First-principles data

Formula, Case, Theory, Remark, min. O-Al bond distance [Å], Distance from O to its farthest bonded Al neighbor [Å]
amorphous Al2O3 with 7.2 OH groups/nm², "surface O atom (bonded to 3 Al; 3.3 Å below the adsorbate-free surface's top heavy atom) beside intact adsorbed AlMe2(OiPr), coverage 0.90 per nm²", r2SCAN+rVV10, "one small patch, and a learned potential made the glass; the surface is metastable, as it has a lower form; a bond of the surface opens", 1.76, 2.14